DFT (PBE) predicts that InAlO3 [R32, no. 155] ((10-10)-plane biaxial strain: -3.6%, cell clamped out of plane) has an average electron effective mass of 0.29 m₀.

DFT (PBE) gives α-trisilicon tetranitride (biaxially strained by -0.75% in the (0001) plane) an average electron effective mass of 0.71 m₀. In the lab, Si3N4 (amorphous) shows an electron mass of 0.5 m_e (film, approximate value).

TASK predicts that PbSrTi2O6 [Fm-3m] (remark: doubtful) has an average electron effective mass of 0.70 m₀.

MS2 gives SnSiO4 [C2, no. 5] (uniaxial [001] strain of +1%) an average electron effective mass of 0.62 m₀.

r2SCAN meta-GGA predicts that Sr2HfZrO6 [P2_1/c, no. 14] (biaxially strained by +1.6% in the (001) plane) has an average electron effective mass of 0.65 m₀.

DFT (PBEsol) predicts that YSc3AlInN6 [Pmm2, no. 25] (uniaxial [100] strain of +0.8%) has an average electron effective mass of 0.35 m₀.

DFT (PBEsol) predicts that HgZnS2 [P2, no. 3] (under uniaxial strain of +2.4% in the [001] direction, other dimensions fixed) (remark: doubtful: the gap is so narrow that the bands may be inverted) has an average electron effective mass of 0.13 m₀.

DFT-LDA predicts that BeBi3PS4 [P-43m] (remark: doubtful) has an average electron effective mass of 0.31 m₀.

mBJ predicts that In2GaAlS5O [Cm, no. 8] (uniaxial [010] strain of -3.6%) has an average electron effective mass of 0.26 m₀.

GLLB-SC predicts that PbMgS2 [R3m, no. 160] has an average electron effective mass of 0.61 m₀.

PW91 gives a sheet of BiSbSeTe2 (+4.5% uniaxial strain in its plane, at right angles to a shortest lattice vector, other dimensions held) an average electron effective mass of 0.10 m₀.

vdW-DF-C09 predicts that Sc2Ge2Te5 [P-3m1] has an average electron effective mass of 0.50 m₀.

PBE+D3(BJ) gives CaCdI4 [C2/m] an average electron effective mass of 0.60 m₀.

DFT (PBEsol) predicts that InSc5N6 [Cm] has an average electron effective mass of 0.52 m₀.

DFT (PBE) predicts that Zr2SnSiO8 [I-4m2, no. 119] ((001)-plane biaxial strain: +2%, cell clamped out of plane) has an average electron effective mass of 0.71 m₀.

SCAN gives LuInGa2O6 [R3, no. 146] (biaxially strained by +1.6% in the (0001) plane) an average electron effective mass of 0.27 m₀.